{"formula": "a 5-layer stack of MoS2 in AbA CaC BcB CaC AbA stacking", "case": "sites lettered from the bottom, anions in capitals", "xc": "HSE06 on r²SCAN+rVV10 geometries", "remark": "not checked against measurements", "vacuum-aligned VBM at Γ (upper-side vacuum) [eV]": -5.813, "proportion of the valence-band-edge state localised in layer 1 from the bottom [%]": 8, "proportion of the valence-band-edge state localised in layer 2 from the bottom [%]": 26, "proportion of the valence-band-edge state localised in layer 3 from the bottom [%]": 32, "proportion of the valence-band-edge state localised in layer 4 from the bottom [%]": 26, "proportion of the valence-band-edge state localised in layer 5 from the bottom [%]": 8}
{"formula": "bilayer of α-In2Se3 (fourfold side down) in AbBcA BcCaB stacking", "case": "atomic planes listed from the bottom, A/B/C for anions and a/b/c for cations", "xc": "rev-vdW-DF2", "remark": "not checked against measurements; rough, as the gap is nearly or fully closed; a layer's own planes slip at some shifts, so it may keep its form only by symmetry", "E_v vs. top-surface vacuum level [eV]": -6.479, "CBM vs. vacuum (top surface) [eV]": -6.524}
{"formula": "an antiparallel bilayer of ZrSe2 in AbC AcB stacking", "case": "at +4% biaxial strain, sites lettered from the bottom, anions in capitals", "xc": "r²SCAN+rVV10", "remark": "not checked against measurements", "E_VBM relative to the top-surface vacuum level, at k = Γ + 0.25(K − Γ) [eV]": -6.259, "proportion of the valence-band-edge state localised in layer 1 from the bottom [%]": 51, "proportion of the valence-band-edge state localised in layer 2 from the bottom [%]": 49, "conduction band minimum at M relative to the top vacuum level [eV]": -5.051, "proportion of the conduction-band-edge state localised in layer 1 from the bottom [%]": 23, "proportion of the conduction-band-edge state localised in layer 2 from the bottom [%]": 77}
{"formula": "monolayer H-WTe2 on a polar monolayer of α-In2Se3", "case": "2×2 on √3×√3 cells, rotated by 30°, the polar layer strained to fit, the polar layer's dipole towards H-WTe2, which lies on its fourfold side", "xc": "optB86b-vdW", "remark": "not checked against measurements", "E_v vs. top-surface vacuum level [eV]": -4.865, "CBM vs. vacuum (top surface) [eV]": -4.278}
{"formula": "an antiparallel bilayer of PtSe2 on ZrS2 in AbC BaC stacking", "case": "sites lettered from the bottom, anions in capitals, strained to a common lattice", "xc": "HSE06 on r²SCAN+rVV10 geometries", "remark": "not checked against measurements", "vacuum-aligned VBM at Γ (upper-side vacuum) [eV]": -6.087, "proportion of the valence-band-edge state localised in layer 1 from the bottom [%]": 0.00, "proportion of the valence-band-edge state localised in layer 2 from the bottom [%]": 100, "conduction band minimum at M relative to the top vacuum level [eV]": -5.198, "proportion of the conduction-band-edge state localised in layer 1 from the bottom [%]": 99, "proportion of the conduction-band-edge state localised in layer 2 from the bottom [%]": 1}
{"formula": "single SnSe2 sheet on a polar monolayer Ga2Se3 substrate of the α-In2Se3 structure type", "case": "commensurate 1×1/1×1 heterobilayer, strain applied to the polar layer, whose dipole points at SnSe2 on its 4-fold coordinated face", "xc": "HSE06 on r²SCAN+rVV10 geometries", "remark": "not checked against measurements", "VBM energy at 0.33 of the Γ→M path referenced to the vacuum level above [eV]": -5.460, "proportion of the valence-band-edge state localised in layer 1 from the bottom [%]": 100, "proportion of the valence-band-edge state localised in layer 2 from the bottom [%]": 0.00, "conduction band minimum at M relative to the top vacuum level [eV]": -5.056, "proportion of the conduction-band-edge state localised in layer 1 from the bottom [%]": 3, "proportion of the conduction-band-edge state localised in layer 2 from the bottom [%]": 97}
{"formula": "bilayer of MoSSe (S-Mo-Se from the bottom) on MoSSe (Se-Mo-S from the bottom) in AbA CbC stacking", "case": "atomic planes listed from the bottom, A/B/C for anions and a/b/c for cations", "xc": "r²SCAN+rVV10", "remark": "not checked against measurements", "vacuum-aligned VBM at Γ (upper-side vacuum) [eV]": -4.895, "proportion of the valence-band-edge state localised in layer 1 from the bottom [%]": 50, "proportion of the valence-band-edge state localised in layer 2 from the bottom [%]": 50, "energy of the conduction band bottom at K with the top-side vacuum level set to zero [eV]": -3.837, "proportion of the conduction-band-edge state localised in layer 1 from the bottom [%]": 50, "proportion of the conduction-band-edge state localised in layer 2 from the bottom [%]": 50}
{"formula": "antiparallel bilayer of ZrS2 on H-MoTe2 in AbA CbA stacking", "case": "anion positions in capital letters, lowest plane first, strained to remove the lattice mismatch", "xc": "rev-vdW-DF2 with spin-orbit coupling", "remark": "not checked against measurements; rough, as the gap is nearly or fully closed", "E_v(K) vs. top-surface vacuum level [eV]": -5.545, "proportion of the valence-band-edge state localised in layer 1 from the bottom [%]": 99, "proportion of the valence-band-edge state localised in layer 2 from the bottom [%]": 1, "conduction band minimum at M relative to the top vacuum level [eV]": -5.613, "proportion of the conduction-band-edge state localised in layer 1 from the bottom [%]": 6, "proportion of the conduction-band-edge state localised in layer 2 from the bottom [%]": 94}
{"formula": "3-layer-thick WS2 film with an AbA–CaC–AcA stacking pattern", "case": "atomic planes listed from the bottom, A/B/C for anions and a/b/c for cations", "xc": "r²SCAN+rVV10", "remark": "not checked against measurements", "vacuum-aligned VBM at Γ (upper-side vacuum) [eV]": -5.391, "proportion of the valence-band-edge state localised in layer 1 from the bottom [%]": 26, "proportion of the valence-band-edge state localised in layer 2 from the bottom [%]": 56, "proportion of the valence-band-edge state localised in layer 3 from the bottom [%]": 18, "conduction band minimum at 0.53 of the way along Γ–K relative to the top vacuum level [eV]": -4.012, "proportion of the conduction-band-edge state localised in layer 1 from the bottom [%]": 16}
{"formula": "ML GeSe (structure type: SnS)", "case": "polar initial guess, then relaxed", "xc": "LDA", "remark": "not checked against measurements", "E_v vs. top-surface vacuum level [eV]": -4.420, "CBM vs. vacuum (top surface) [eV]": -3.613}
{"formula": "WSe2 multilayer made of 4 monolayers ordered AbA, BaB, AcA, CaC from bottom to top", "case": "atomic planes listed from the bottom, A/B/C for anions and a/b/c for cations", "xc": "optB86b-vdW", "remark": "not checked against measurements", "E_v vs. top-surface vacuum level [eV]": -5.091, "CBM vs. vacuum (top surface) [eV]": -3.991}
{"formula": "monolayer H-MoTe2 on a polar monolayer of α-In2Se3", "case": "2×2 on √3×√3 cells, rotated by 30°, the polar layer strained to fit, the polar layer's dipole away from H-MoTe2, which lies on its sixfold side", "xc": "optB86b-vdW", "remark": "not checked against measurements; rough, as the gap is nearly or fully closed", "E_v vs. top-surface vacuum level [eV]": -5.045, "CBM vs. vacuum (top surface) [eV]": -5.070}
{"formula": "an antiparallel bilayer of HfS2 on ZrS2 in AbC AcB stacking", "case": "sites lettered from the bottom, anions in capitals, strained to a common lattice", "xc": "rev-vdW-DF2", "remark": "not checked against measurements", "E_v vs. top-surface vacuum level [eV]": -6.484, "CBM vs. vacuum (top surface) [eV]": -5.453}
{"formula": "MoTe2 (H phase, 3 layers, stacking: AbA BaB AbA)", "case": "atomic planes listed from the bottom, A/B/C for anions and a/b/c for cations", "xc": "rev-vdW-DF2 with spin-orbit coupling", "remark": "not checked against measurements", "E_v(K) vs. top-surface vacuum level [eV]": -4.943, "proportion of the valence-band-edge state localised in layer 1 from the bottom [%]": 45, "proportion of the valence-band-edge state localised in layer 2 from the bottom [%]": 10, "proportion of the valence-band-edge state localised in layer 3 from the bottom [%]": 45, "conduction band minimum at 0.60 of the way along Γ–K relative to the top vacuum level [eV]": -4.130, "proportion of the conduction-band-edge state localised in layer 1 from the bottom [%]": 25}
{"formula": "parallel-stacked PtS2 (top)/HfS2 (bottom) bilayer in the AbC AbC configuration", "case": "anion positions in capital letters, lowest plane first, strained to remove the lattice mismatch", "xc": "optB86b-vdW", "remark": "not checked against measurements", "E_v vs. top-surface vacuum level [eV]": -6.318, "CBM vs. vacuum (top surface) [eV]": -5.475}
{"formula": "an SnS-type monolayer of SnSe", "case": "relaxed from a polar start", "xc": "r²SCAN+rVV10", "remark": "not checked against measurements", "valence band maximum relative to the vacuum above (at 0.78 of the way from Γ to X) [eV]": -4.639, "conduction band minimum at 0.80 of the way along Γ–Y relative to the top vacuum level [eV]": -3.263}
{"formula": "monolayer GaSe-type AlS on a polar monolayer of CuInP2S6", "case": "√3×√3 on 1×1 cells, rotated by 30°, the polar layer strained to fit, the polar layer's dipole towards GaSe-type AlS, which lies on its side with the Cu", "xc": "rev-vdW-DF2", "remark": "not checked against measurements", "E_v vs. top-surface vacuum level [eV]": -6.034, "CBM vs. vacuum (top surface) [eV]": -4.429}
{"formula": "1L-SnS (SnS-type)", "case": "biaxially strained by +1%, initialized in a polar state and then relaxed", "xc": "PBEsol with spin-orbit coupling", "remark": "not checked against measurements", "valence band maximum relative to the vacuum above (at 0.80 of the way from Γ to X) [eV]": -4.544, "conduction band minimum at 0.80 of the way along Γ–Y relative to the top vacuum level [eV]": -3.299}
{"formula": "3-layer stack of GaS in AbbA BccB CbbC stacking", "case": "atomic planes listed from the bottom, A/B/C for anions and a/b/c for cations", "xc": "rev-vdW-DF2", "remark": "not checked against measurements", "E_v vs. top-surface vacuum level [eV]": -6.006, "CBM vs. vacuum (top surface) [eV]": -4.151}
{"formula": "ML GeS (structure type: SnS)", "case": "armchair strain: -2%, zigzag axis: fixed, ions relaxed, initial structure: polar", "xc": "LDA", "remark": "not checked against measurements", "E_v vs. top-surface vacuum level [eV]": -4.537, "CBM vs. vacuum (top surface) [eV]": -3.443}
{"formula": "5-layer stack of GaSe in AbbA BccB CaaC AbbA BccB stacking", "case": "atomic planes listed from the bottom, A/B/C for anions and a/b/c for cations", "xc": "rev-vdW-DF2 with spin-orbit coupling", "remark": "not checked against measurements", "E_VBM relative to the top-surface vacuum level, at k = Γ + 0.07(K − Γ) [eV]": -5.396, "proportion of the valence-band-edge state localised in layer 1 from the bottom [%]": 8, "proportion of the valence-band-edge state localised in layer 2 from the bottom [%]": 21, "proportion of the valence-band-edge state localised in layer 3 from the bottom [%]": 31, "proportion of the valence-band-edge state localised in layer 4 from the bottom [%]": 27, "proportion of the valence-band-edge state localised in layer 5 from the bottom [%]": 12}
{"formula": "parallel heterobilayer of ZrS2 on GaSe with AbbA BcA stacking", "case": "anion positions in capital letters, lowest plane first, strained to remove the lattice mismatch", "xc": "LDA", "remark": "not checked against measurements", "E_v vs. top-surface vacuum level [eV]": -6.026, "CBM vs. vacuum (top surface) [eV]": -5.510}
{"formula": "a 3-layer stack of WSi2N4 in AbBcBbA CaAbAaC AcCbCcA stacking", "case": "sites lettered from the bottom, anions in capitals", "xc": "LDA", "remark": "not checked against measurements", "E_v vs. top-surface vacuum level [eV]": -5.282, "CBM vs. vacuum (top surface) [eV]": -3.418}
{"formula": "1L-NbOI2 (NbOI2-type)", "case": "at -2% strain along the metal-oxygen chain axis with the other axis held, relaxed from a polar start", "xc": "LDA", "remark": "not checked against measurements; it has no polar well", "E_v vs. top-surface vacuum level [eV]": -5.276, "CBM vs. vacuum (top surface) [eV]": -4.755}
{"formula": "3-layer stack of MoSi2N4 in AbBcBbA BaAcAaB AbBcBbA stacking", "case": "atomic planes listed from the bottom, A/B/C for anions and a/b/c for cations", "xc": "LDA", "remark": "not checked against measurements", "E_v vs. top-surface vacuum level [eV]": -5.476, "CBM vs. vacuum (top surface) [eV]": -3.813}
{"formula": "an antiparallel bilayer of SnS2 on GaS in AbbA BaC stacking", "case": "sites lettered from the bottom, anions in capitals, strained to a common lattice", "xc": "HSE06 on r²SCAN+rVV10 geometries", "remark": "not checked against measurements", "E_VBM relative to the top-surface vacuum level, at k = Γ + 0.24(K − Γ) [eV]": -6.673, "proportion of the valence-band-edge state localised in layer 1 from the bottom [%]": 93, "proportion of the valence-band-edge state localised in layer 2 from the bottom [%]": 7, "conduction band minimum at M relative to the top vacuum level [eV]": -4.902, "proportion of the conduction-band-edge state localised in layer 1 from the bottom [%]": 2, "proportion of the conduction-band-edge state localised in layer 2 from the bottom [%]": 98}
{"formula": "ML NbOCl2 (structure type: NbOI2)", "case": "at +4% strain along the metal-oxygen chain axis with the other axis held, relaxed from a polar start", "xc": "r²SCAN", "remark": "not checked against measurements", "E_v vs. top-surface vacuum level [eV]": -6.220, "CBM vs. vacuum (top surface) [eV]": -4.743}
{"formula": "antiparallel bilayer of GaSe-type AlTe on InSe in AbbA BaaB stacking", "case": "anion positions in capital letters, lowest plane first, strained to remove the lattice mismatch", "xc": "HSE06 on r²SCAN+rVV10 geometries", "remark": "not checked against measurements", "E_VBM relative to the top-surface vacuum level, at k = Γ + 0.19(K − Γ) [eV]": -5.693, "proportion of the valence-band-edge state localised in layer 1 from the bottom [%]": 22, "proportion of the valence-band-edge state localised in layer 2 from the bottom [%]": 78, "conduction band minimum at Γ relative to the top vacuum level [eV]": -4.023, "proportion of the conduction-band-edge state localised in layer 1 from the bottom [%]": 93, "proportion of the conduction-band-edge state localised in layer 2 from the bottom [%]": 7}
{"formula": "an antiparallel bilayer of SnSe2 in AbC AcB stacking", "case": "under a vertical pressure of 8 GPa, sites lettered from the bottom, anions in capitals", "xc": "LDA", "remark": "not checked against measurements", "E_v vs. top-surface vacuum level [eV]": -5.678, "CBM vs. vacuum (top surface) [eV]": -5.400}
{"formula": "a bilayer of WSSe (S-W-Se from the bottom) on WSe2 in AbA CbC stacking", "case": "sites lettered from the bottom, anions in capitals, strained to a common lattice", "xc": "HSE06 on r²SCAN+rVV10 geometries", "remark": "not checked against measurements", "E_v(K) vs. top-surface vacuum level [eV]": -4.754, "proportion of the valence-band-edge state localised in layer 1 from the bottom [%]": 100, "proportion of the valence-band-edge state localised in layer 2 from the bottom [%]": 0.00, "energy of the conduction band bottom at K with the top-side vacuum level set to zero [eV]": -3.455, "proportion of the conduction-band-edge state localised in layer 1 from the bottom [%]": 0.00, "proportion of the conduction-band-edge state localised in layer 2 from the bottom [%]": 100}
{"formula": "5-layer stack of BN in Ab Ca Ab Ca Ac stacking", "case": "atomic planes listed from the bottom, A/B/C for anions and a/b/c for cations", "xc": "rev-vdW-DF2", "remark": "not checked against measurements", "E_v vs. top-surface vacuum level [eV]": -6.040, "CBM vs. vacuum (top surface) [eV]": -1.753}
{"formula": "monolayer SnS2 on a polar monolayer of CuInP2Se6", "case": "√3×√3 on 1×1 cells, rotated by 30°, the polar layer strained to fit, the polar layer's dipole away from SnS2, which lies on its side without the Cu", "xc": "optB86b-vdW", "remark": "not checked against measurements", "E_v vs. top-surface vacuum level [eV]": -5.930, "CBM vs. vacuum (top surface) [eV]": -5.346}